Computed values

HfZr2N3 [Cm], uniaxial strain ∥ [001]: +2.4%, transverse dimensions constant | PET-OMAD-S (machine-learned potential) | strain-induced change in total energy: 8.017 meV/atom | σ (uniaxial, tension positive): 8.827 GPa